Calculated properties

| Compound | Space group | Case | Functional | Result | experiment |
|---|---|---|---|---|---|
| cubic perovskite TaSrO₃ | Pm-3m, #221 | - | r2SCAN meta-GGA | density 8.02 g/cm³; energy above competing phases 74 meV/atom; cohesive energy 6.78 eV/atom; states at Fermi level 0.22 per eV per atom | - |
| U2Nb2O11 | C2/m | - | r2SCAN meta-GGA | density 6.85 g/cm³; energy above competing phases 78 meV/atom; cohesive energy 6.67 eV/atom | - |
| PdGa2 | Fm-3m | - | r2SCAN meta-GGA | density 7.86 g/cm³; energy above competing phases 19 meV/atom; cohesive energy 3.69 eV/atom; states at Fermi level 0.36 per eV per atom | - |
| γ′-Ni3Al | Pm-3m | no spin | DFT (PBE) | density 7.44 g/cm³; cohesive energy 4.85 eV/atom; states at Fermi level 1.42 per eV per atom | Ni3Al (L1_2, Pm-3m): cohesive energy = 4.62 eV per atom; Ni3Al (Pm-3m): density = 7.3 g/cm³ |
| SnNi₆Ge₃Si₂ | Pmn2₁, #31 | - | r2SCAN meta-GGA | density 7.69 g/cm³; energy above competing phases 66 meV/atom; cohesive energy 4.63 eV/atom; states at Fermi level 0.26 per eV per atom | - |
| rubidium gallium hydride (RbGaH₂) | Cmcm, #63 | - | r2SCAN meta-GGA | density 3.26 g/cm³; energy above competing phases 8 meV/atom; cohesive energy 2.36 eV/atom | - |
| TaReSi3 | P4/nmm | - | r2SCAN meta-GGA | density 10.77 g/cm³; cohesive energy 6.16 eV/atom; states at Fermi level 0.283 per eV per atom | - |
| Ge₃SiO₈ | P2₁/c, #14 | - | r2SCAN meta-GGA | density 5.81 g/cm³; energy above competing phases 48 meV/atom; cohesive energy 5.32 eV/atom | - |